Computed values

Crystal	Case	Functional	Remark	Work function after adsorption [eV]
bare cubic TaN(100), distorted	reacted SnCl4 (split into Cl2Sn (on Ta) and 2 × Cl (on Ta)), coverage 0.65 per nm²	r2SCAN on r2SCAN+rVV10 geometries	the thin slab distorts; the surface is metastable, as it has a lower form; other products may be lower	4.43
pristine Ta(110)	intact adsorbed Mo(CO)6, θ = 0.81 nm⁻²	r2SCAN on r2SCAN+rVV10 geometries	-	5.07